r2SCAN+rVV10 run on BC3 (P63/mmc) finished: ΔH_f = 0.20 eV per atom
r2SCAN+rVV10 run on Pd3Br2Cl4 (P-1) finished: ΔH_f = -0.58 eV per atom
r²SCAN run on YMoN3 (Pna21) finished: ΔH_f = -1.07 eV per atom
r2SCAN+U run on Ba2SrMnTc2O9 (R-3m) finished: ΔH_f = -2.48 eV per atom
GGA-PBE run on NdRu3Si2 (P6/mmm), no spin finished: ΔH_f = -0.62 eV per atom
r²SCAN run on manganese chloride (Mn3Cl2) (P-3m1) finished: ΔH_f = -0.70 eV per atom
r²SCAN run on Ti-Ni-Al compound TiNiAl (P63/mmc) finished: ΔH_f = -0.50 eV per atom
r2SCAN+rVV10 run on ordered Zr0.5Ti0.5NI (Pmmn), no spin finished: ΔH_f = -1.51 eV per atom
r²SCAN run on barium protactinium oxide (BaPa2O6) (P-31m) finished: ΔH_f = -3.70 eV per atom
HSE run on rubidium copper phosphide (Rb2CuP) (Cmcm) finished: ΔH_f = -0.34 eV per atom
r2SCAN+rVV10 run on SnFr4Po2Se (Cmc21) finished: ΔH_f = -0.95 eV per atom
r2SCAN+rVV10 run on Bi2InO2F5 (Cm) finished: ΔH_f = -2.33 eV per atom
r²SCAN run on lanthanum niobium oxide (La3NbO7) (Cmcm) finished: ΔH_f = -3.58 eV per atom
r2SCAN+U+rVV10 run on sodium molybdenum chloride (Na2MoCl4) (P4/mcc) finished: ΔH_f = -1.57 eV per atom
r²SCAN run on tantalum boride (TaB4) (Cmcm) finished: ΔH_f = -0.33 eV per atom
GGA-PBE run on Np-Ru-Bi compound Np3Ru2Bi (P4/mmm) finished: ΔH_f = 0.03 eV per atom
r2SCAN+U run on manganese palladium oxide (MnPd3O4) (Pm-3n) finished: ΔH_f = -0.94 eV per atom
r²SCAN run on cadmium iridium oxide (CdIr2O6) (P-31m) finished: ΔH_f = -0.89 eV per atom
r²SCAN run on ordered Ta0.75Nb0.25C (Pm-3m) finished: ΔH_f = -0.68 eV per atom
r2SCAN+U run on Fe2ScVO6 (R3) finished: ΔH_f = -2.44 eV per atom
r2SCAN+rVV10 run on EuO(OH) (Pmn21) finished: ΔH_f = -2.44 eV per atom
r²SCAN run on LaTaF8 (Cccm) finished: ΔH_f = -3.84 eV per atom
r²SCAN run on ordered GeSe0.5S1.5 (Pc) finished: ΔH_f = -0.35 eV per atom
r2SCAN+rVV10 run on PdK4P2I2 (Cmcm) finished: ΔH_f = -1.04 eV per atom
optB86b-vdW run on SnSbAsTe (P21/m) finished: ΔH_f = -0.09 eV per atom
HSEsol run on cesium gold telluride (CsAuTe) (Pnma) finished: ΔH_f = -0.74 eV per atom
r²SCAN run on CoCu2GeS4 (I-42m) finished: ΔH_f = -0.46 eV per atom
r²SCAN run on Na-Li-Pt-Bi compound NaLiPtBi (F-43m) finished: ΔH_f = -0.41 eV per atom
r²SCAN run on CaFe2AsP (P4/mmm) finished: ΔH_f = -0.66 eV per atom
r²SCAN run on Ba-Pd-Pb compound BaPd2Pb2 (P4/nmm) finished: ΔH_f = -0.59 eV per atom
r2SCAN+rVV10 run on (H3O)Cl·H2O (Cm) finished: ΔH_f = -1.01 eV per atom
GGA-PBE run on K-Au compound K4Au3 (I-43d) finished: ΔH_f = -0.26 eV per atom